{"compound": "amorphous GaZnO_x (Ga/Zn = 1/1)", "system": "Zn atom (bonded to 4 O; to 5 O without the defect; 2.39 Å from the defect) at an O vacancy holding one H (charge +1; as H on metal; the missing O was bonded to 2 Ga and 2 Zn; nearest metals Ga at 1.8 Å, Ga at 2.1 Å, Zn at 2.4 Å, Zn at 2.4 Å and Zn at 3.5 Å)", "method": "HSE06 on r2SCAN geometries", "remark": "such values missed their lab check; a learned potential made the glass; the sign means little, as η is near 1", "C_Q(⁶⁷Zn) [MHz]": 14.5}
{"compound": "amorphous Ga-Zn oxide (Ga:Zn = 1:5)", "system": "Zn atom (bonded to 4 O at 1.90 to 2.16 Å), defect-free, quenched sample 6", "method": "LAK on r2SCAN geometries", "remark": "such values missed their lab check; a learned potential made the glass", "C_Q(⁶⁷Zn) [MHz]": -19.7}
{"compound": "amorphous InZnO_x (In/Zn = 1/2)", "system": "Zn atom (neighbours O at 1.93, 1.96, 1.97 and 2.05 Å; nearest metal Zn at 3.08 Å; 2.43 Å from the defect) at interstitial H (charge +1; as a hydroxyl; nearest metals Zn at 2.4 Å, Zn at 2.5 Å, Zn at 2.6 Å, Zn at 2.7 Å and In at 2.7 Å)", "method": "HSE06 on r2SCAN geometries", "remark": "such values missed their lab check; a learned potential made the glass", "C_Q(⁶⁷Zn) [MHz]": 15.0, "electric field gradient asymmetry parameter": 0.39}
{"compound": "amorphous In-Ga-Zn oxide (In:Ga:Zn = 1:3:6)", "system": "Zn atom (bonded to 4 O; 3.02 Å from the defect) at interstitial H (charge +1; as a hydroxyl; nearest metals Zn at 2.5 Å, Ga at 2.7 Å, In at 2.8 Å, Zn at 3.0 Å and Zn at 3.1 Å)", "method": "HSE06 on r2SCAN geometries", "remark": "such values missed their lab check; a learned potential made the glass; the sign means little, as η is near 1", "C_Q(⁶⁷Zn) [MHz]": -15.0}
{"compound": "a-In–Ga–Zn–O with cation ratio In:Ga:Zn = 1:1:2", "system": "Zn atom (bonded to 5 O; 2.77 Å from the defect) at interstitial H (charge -1; as a hydroxyl; nearest metals Zn at 2.5 Å, Ga at 2.5 Å, Zn at 2.6 Å, Ga at 2.7 Å and Zn at 2.8 Å)", "method": "HSE06 on r2SCAN geometries", "remark": "such values missed their lab check; a learned potential made the glass; metals trap two of the electrons, and in HSE06 such forms are almost never as stable as charge +1; includes a lasting rearrangement of the glass", "C_Q(⁶⁷Zn) [MHz]": 22.2}
{"compound": "amorphous InZnO_x (In/Zn = 1/1)", "system": "Zn atom (bonded to 4 O; 3.75 Å from the defect) at interstitial H (charge -1; as H on metal; nearest metals Zn at 1.7 Å, Zn at 1.8 Å, Zn at 2.8 Å, Zn at 3.1 Å and In at 3.5 Å)", "method": "LAK on r2SCAN geometries", "remark": "such values missed their lab check; a learned potential made the glass; usually not the lowest form at this charge", "C_Q(⁶⁷Zn) [MHz]": 15.7}
{"compound": "amorphous GaZnO_x (Ga/Zn = 1/2)", "system": "Zn atom (bonded to 5 O at 1.95 to 2.26 Å), non-defective cell, melt-quench realization 4", "method": "LAK on r2SCAN geometries", "remark": "such values missed their lab check; a learned potential made the glass", "C_Q(⁶⁷Zn) [MHz]": 22.4}
{"compound": "amorphous In-Ga-Zn oxide (In:Ga:Zn = 2:1:2)", "system": "Zn atom (bonded to 4 O; 3.62 Å from the defect) at two interstitial H from a split H2 (charge 0; as one H on metal and a hydroxyl; the metals nearest to either H are Zn at 1.6 Å, In at 2.7 Å, In at 2.8 Å, Zn at 2.8 Å and In at 3.1 Å)", "method": "r2SCAN meta-GGA", "remark": "such values missed their lab check; a learned potential made the glass", "C_Q(⁶⁷Zn) [MHz]": -20.0, "electric field gradient asymmetry parameter": 0.30}
{"compound": "a-In–Ga–Zn–O with cation ratio In:Ga:Zn = 1:1:4", "system": "Zn atom (bonded to 4 O; to 5 O without the defect; 3.87 Å from the defect) at interstitial H (charge -1; as a hydroxyl; nearest metals Ga at 2.4 Å, Ga at 2.6 Å, Ga at 2.6 Å, Zn at 2.7 Å and Zn at 2.8 Å)", "method": "HSE06 on r2SCAN geometries", "remark": "such values missed their lab check; a learned potential made the glass; it may ionize in a larger cell; metals trap two of the electrons, and in HSE06 such forms are almost never as stable as charge +1; includes a lasting rearrangement of the glass", "C_Q(⁶⁷Zn) [MHz]": -14.7}
{"compound": "amorphous InZnO_x (In/Zn = 1/5)", "system": "Zn atom (bonded to 4 O at 1.97 to 2.06 Å), non-defective cell, melt-quench realization 6", "method": "r2SCAN with semicore states", "remark": "such values missed their lab check; a learned potential made the glass", "C_Q(⁶⁷Zn) [MHz]": 21.2}
{"compound": "amorphous In-Ga-Zn oxide (In:Ga:Zn = 2:1:3)", "system": "Zn atom (bonded to 4 O; 3.07 Å from the defect) at interstitial H (charge +1; as a hydroxyl; nearest metals Zn at 2.3 Å, Ga at 2.5 Å, Ga at 2.6 Å, In at 2.6 Å and In at 2.9 Å)", "method": "r2SCAN meta-GGA", "remark": "such values missed their lab check; a learned potential made the glass", "C_Q(⁶⁷Zn) [MHz]": 14.5, "electric field gradient asymmetry parameter": 0.00}
{"compound": "amorphous InZnO_x (In/Zn = 2/1)", "system": "Zn atom (neighbours O at 1.95, 2.04, 2.05, 2.11 and 2.45 Å; H at 1.97 Å; nearest metal Zn at 2.72 Å; 1.97 Å from the defect) at interstitial H (charge -1; as H on metal; nearest metals Zn at 2.0 Å, In at 2.0 Å, Zn at 2.0 Å, Zn at 2.3 Å and Zn at 3.1 Å)", "method": "r2SCAN meta-GGA", "remark": "such values missed their lab check; a learned potential made the glass; it may ionize in a larger cell; usually not the lowest form at this charge", "C_Q(⁶⁷Zn) [MHz]": -20.1, "electric field gradient asymmetry parameter": 0.58}
{"compound": "amorphous InGaZnO4 generated with a cooling rate of 3 K/ps", "system": "Zn atom (bonded to 4 O; 3.89 Å from the defect) at an O vacancy holding one H (charge +1; as H on metal; the missing O was bonded to 2 In and 2 Zn; nearest metals Zn at 1.9 Å, In at 2.0 Å, Zn at 2.3 Å, In at 2.4 Å and Ga at 3.4 Å)", "method": "r2SCAN meta-GGA", "remark": "such values missed their lab check; a learned potential made the glass", "C_Q(⁶⁷Zn) [MHz]": -23.9, "electric field gradient asymmetry parameter": 0.47}
{"compound": "a-In–Ga–Zn–O with cation ratio In:Ga:Zn = 10:1:1", "system": "Zn atom (bonded to 5 O; to 4 O without the defect; 2.48 Å from the defect) at interstitial H (charge +1; as a hydroxyl; nearest metals Zn at 2.5 Å, In at 2.8 Å, In at 2.9 Å, In at 2.9 Å and In at 3.0 Å)", "method": "LAK on r2SCAN geometries", "remark": "such values missed their lab check; a learned potential made the glass", "C_Q(⁶⁷Zn) [MHz]": 16.5}
{"compound": "a-In–Ga–Zn–O with cation ratio In:Ga:Zn = 5:1:3", "system": "Zn atom (bonded to 5 O; 3.98 Å from the defect) at an O vacancy (charge 0; the missing O was bonded to 2 In and 2 Zn; nearest metals Zn at 1.5 Å, In at 1.9 Å, In at 2.0 Å, Zn at 2.9 Å and Zn at 3.5 Å)", "method": "HSE06 on r2SCAN geometries", "remark": "such values missed their lab check; a learned potential made the glass; the structure isn't a minimum in HSE06", "C_Q(⁶⁷Zn) [MHz]": -16.9}
{"compound": "amorphous InZnO_x (In/Zn = 1/3)", "system": "Zn atom (bonded to 4 O at 1.95 to 2.03 Å), non-defective cell, melt-quench realization 6", "method": "r2SCAN with semicore states", "remark": "such values missed their lab check; a learned potential made the glass", "C_Q(⁶⁷Zn) [MHz]": -21.9}
{"compound": "a-In–Ga–Zn–O with cation ratio In:Ga:Zn = 3:2:1", "system": "Zn atom (bonded to 4 O; to 5 O without the defect; 3.47 Å from the defect) at an O vacancy holding one H (charge -1; as H on metal; the missing O was bonded to 1 In and 2 Ga; nearest metals Ga at 1.8 Å, In at 2.4 Å, Ga at 2.8 Å, In at 3.4 Å and Ga at 3.5 Å)", "method": "HSE06 on r2SCAN geometries", "remark": "such values missed their lab check; a learned potential made the glass; it may ionize in a larger cell; metals trap two of the electrons, and in HSE06 such forms are almost never as stable as charge +1", "C_Q(⁶⁷Zn) [MHz]": -27.6}
{"compound": "amorphous Ga-Zn oxide (Ga:Zn = 2:1)", "system": "Zn atom (bonded to 4 O at 1.93 to 2.09 Å), defect-free, quenched sample 5", "method": "LAK on r2SCAN geometries", "remark": "such values missed their lab check; a learned potential made the glass", "C_Q(⁶⁷Zn) [MHz]": 24.2}
{"compound": "a-In–Ga–Zn–O with cation ratio In:Ga:Zn = 1:3:2", "system": "Zn atom (bonded to 4 O; 3.79 Å from the defect) at an O vacancy (charge 0; the missing O was bonded to 2 Ga and 1 Zn; nearest metals Ga at 1.7 Å, Ga at 1.7 Å, Zn at 2.8 Å, Ga at 3.2 Å and Ga at 3.3 Å)", "method": "r2SCAN meta-GGA", "remark": "such values missed their lab check; a learned potential made the glass", "C_Q(⁶⁷Zn) [MHz]": -35.7, "electric field gradient asymmetry parameter": 0.09}
{"compound": "amorphous InZnO_x (In/Zn = 5/1)", "system": "Zn atom (bonded to 5 O at 1.93 to 2.14 Å), non-defective cell, melt-quench realization 4", "method": "LAK on r2SCAN geometries", "remark": "such values missed their lab check; a learned potential made the glass", "C_Q(⁶⁷Zn) [MHz]": -13.2}
{"compound": "amorphous In-Ga-Zn oxide (In:Ga:Zn = 3:1:2)", "system": "Zn atom (bonded to 4 O; 3.62 Å from the defect) at interstitial H (charge -1; as H on metal; nearest metals Ga at 1.7 Å, In at 1.9 Å, In at 2.3 Å, Zn at 3.2 Å and Ga at 3.5 Å)", "method": "r2SCAN meta-GGA", "remark": "such values missed their lab check; a learned potential made the glass; usually not the lowest form at this charge", "C_Q(⁶⁷Zn) [MHz]": -14.9, "electric field gradient asymmetry parameter": 0.86}
{"compound": "amorphous GaZnO_x (Ga/Zn = 5/1)", "system": "Zn atom (bonded to 4 O; 2.78 Å from the defect) at interstitial H (charge -1; as a hydroxyl; nearest metals Ga at 2.5 Å, Zn at 2.6 Å, Ga at 2.7 Å, Zn at 2.8 Å and Ga at 3.0 Å)", "method": "LAK on r2SCAN geometries", "remark": "such values missed their lab check; a learned potential made the glass; metals trap two of the electrons", "C_Q(⁶⁷Zn) [MHz]": 45.7}
{"compound": "a-In–Ga–Zn–O with cation ratio In:Ga:Zn = 1:4:1", "system": "Zn atom (bonded to 4 O; 3.71 Å from the defect) at an O vacancy (charge 0; the missing O was bonded to 1 In, 1 Ga and 1 Zn; nearest metals In at 2.3 Å, Zn at 2.3 Å, Ga at 2.6 Å, Ga at 2.6 Å and Zn at 3.2 Å)", "method": "r2SCAN meta-GGA", "remark": "such values missed their lab check; a learned potential made the glass; it may ionize in a larger cell; includes a lasting rearrangement of the glass; the sign means little, as η is near 1", "C_Q(⁶⁷Zn) [MHz]": 22.9, "electric field gradient asymmetry parameter": 0.92}
{"compound": "a-In–Ga–Zn–O with cation ratio In:Ga:Zn = 2:3:1", "system": "Zn atom (with a share of the trapped electrons; neighbours O at 2.00, 2.01 and 2.13 Å; nearest metal Ga at 2.45 Å; 1.63 Å from the defect) at an O vacancy (charge 0; the missing O was bonded to 2 In, 1 Ga and 1 Zn; nearest metals Zn at 1.6 Å, Ga at 1.7 Å, In at 2.4 Å, In at 2.6 Å and In at 3.5 Å)", "method": "LAK on r2SCAN geometries", "remark": "such values missed their lab check; a learned potential made the glass", "C_Q(⁶⁷Zn) [MHz]": 22.9, "electric field gradient asymmetry parameter": 0.62}
{"compound": "a-In–Ga–Zn–O with cation ratio In:Ga:Zn = 5:1:6", "system": "Zn atom (neighbours O at 1.97, 1.99 and 2.03 Å; H at 1.54 Å; nearest metal Zn at 2.97 Å; 1.54 Å from the defect) at an O vacancy with one H 2.6 Å away (charge -1; as H on metal; the missing O was bonded to 2 In and 2 Zn; the metals nearest to the vacant site are In at 1.6 Å, In at 1.9 Å, Zn at 2.6 Å, Zn at 2.7 Å and Zn at 2.9 Å)", "method": "LAK on r2SCAN geometries", "remark": "such values missed their lab check; a learned potential made the glass; it may ionize in a larger cell; metals trap two of the electrons, and in HSE06 such forms are almost never as stable as charge +1", "C_Q(⁶⁷Zn) [MHz]": -25.4, "electric field gradient asymmetry parameter": 0.32}